DFT results

Q: What does HSE06+D3(BJ) give for In4TeSeS2 [R3m]?
A: The calculated smallest valence-to-conduction band gap at the same k-point is 0.937 eV, the direction-averaged hole mass mh (harmonic mean) is 0.378 mₑ, the G_Hill is 18.05 GPa, the Young's modulus (Voigt–Reuss–Hill average) is 45.93 GPa, the C11 is 76.11 GPa and the C12 is 25.39 GPa.

Experiment gives unstrained Ni3Al (L12, Pm-3m) a saturation moment per atom of 0.0575 μB.
Task: estimate the optB86b-vdW+SOC result for γ′-Ni3Al [Pm-3m] (biaxially strained by +0.8% in the (001) plane).
Answer: magnetization M 0.2 μB per atom